First-principles data

orthorhombic CaRbCsBrI3 [Imm2]; PET-MAD-S 1.6 (machine-learned potential); formation energy -2.04 eV per atom
cubic intermetallic MgYAu2 [Fm-3m]; TM; formation energy -0.68 eV per atom
tetragonal Hg5Zn2Se7 (mercury zinc selenide) [I-4m2]; PBEsol; formation energy -0.33 eV per atom
L12 PdCu3 [Pm-3m]; PBEsol; formation energy -0.10 eV per atom
monoclinic Li2BaI4 (lithium barium iodide) [C2/m]; r²SCAN; formation energy -1.78 eV per atom
tetragonal intermetallic In4Co [I4/mmm]; PBEsol; formation energy 0.11 eV per atom
orthorhombic ZrVWSi6 (zirconium vanadium tungsten silicide) [Fmm2]; r²SCAN-L (remark: doubtful: it includes the strain energy of another functional's geometry); formation energy -0.18 eV per atom
rhombohedral Sn2Pb3S3Se2 [R3m]; rSCAN (remark: doubtful: it includes the strain energy of another functional's geometry); formation energy -0.56 eV per atom
orthorhombic Zn4S2SeTe [Amm2]; HSE06; formation energy -0.81 eV per atom
tetragonal Zr6CN5 [P4/mmm]; TM; formation energy -1.75 eV per atom
InNbO4 [P2/c]; PBEsol; formation energy -2.31 eV per atom
rhombohedral Mg2Cd3S5 (magnesium cadmium sulfide) [R-3m]; PBEsol; formation energy -0.93 eV per atom